DFT results

r²SCAN gives CaAgSeF (P4/nmm) a conduction-band density-of-states effective mass of 0.31 m_0, an effective density of states in the conduction band at 300 K of 4.4e+18 cm⁻³, an energy offset of the second conduction band from the first of 2.06 eV, a hole eff. mass of 0.94 m_0, a mdh* of 5.0 m_0 and an effective density of states for holes at T = 300 K of 2.8e+20 cm⁻³.